Calculated properties

Q: What does rev-vdW-DF2 give for CH₂C(CH)CH₂* → CH₂C(C)CH₂* + H* on Ru(0001) (remark: not checked against measurements)?
A: The ΔE_rxn (species adsorbed separately) is -0.33 eV.

Task: estimate the r2SCAN+rVV10 result for the reaction SnCl4(g) → SnCl3* + Cl* (dissociative adsorption) at two neighbouring top atoms (bare Si and bare Si) on otherwise H-covered Si(111) (1.15 nm² cell) (remark: not checked against measurements).
Answer: E(product) − E(separated reactants) -3.32 eV

Task: estimate the optB88-vdW//r2SCAN+rVV10 result for the reaction HBpin → C6H12BO2* + H* (by C-H scission; HBpin = pinacolborane) on bare Mo(110) (1.12 nm² cell) (remark: not checked against measurements).
Answer: adsorbed-product state energy with respect to the isolated reactants (with annealing of the surface) -2.16 eV

Task: estimate the optB88-vdW//rev-vdW-DF2 result for the reaction IrCp(CO)2* → Ir(CO)2* + (Cp)* on Ir(111) (remark: this method puts whole depositions too far uphill).
Answer: ΔE_rxn (species adsorbed separately) -0.23 eV

Q: What does optB88-vdW//r2SCAN+rVV10 give for the reaction O-H* + Hf(NEtMe)4 → O-Hf(NEtMe)3* + HNEtMe (Hf(NEtMe)4 = tetrakis(ethylmethylamido)hafnium) at a full inhibitor layer of butylphosphonic acid (bound by BuPO3H2 + OH* → PC4H10O3* + H2O; 3.4 per nm²), less one molecule per cell, on a-SiO₂ (4.1 OH/nm²) (1.45 nm² cell) (remark: not checked against measurements; one patch of a glass that a learned potential made; the separated products may be too high; the slab has a lower form)?
A: The overall reaction energy, separated reactants to separated products is -1.33 eV.

Q: What does rev-vdW-DF2 give for N₂* cracking to 2 atomic N* on a RhAl(110) slab with an Al/Rh mixed termination (remark: not checked against measurements)?
A: The ΔE_rxn (species adsorbed separately) is 0.64 eV.

Q: What does r2SCAN+rVV10 give for the reaction C4H9S* → C4H9* + S* at a full inhibitor layer of butanethiol (bound by BuSH → C4H9S* + ½ H2; 6.1 per nm²) on bare Cu(111) surface (1.48 nm² cell) (remark: this method missed its lab check on layers' densities and losses; the products may lie far above their lowest places)?
A: The energy change of reaction, with the products still adsorbed is 1.39 eV.

Task: estimate the r2SCAN+rVV10//rev-vdW-DF2 result for the splitting of surface-bound SiCl₂OCH(CH₂N(CH₃)₂)(CH₃) into surface-bound SiClOCH(CH₂N(CH₃)₂)(CH₃) and one chlorine adatom on the NiSi(111) face terminated by both nickel and silicon (remark: not checked against measurements).
Answer: ΔE_rxn (species adsorbed separately) -0.72 eV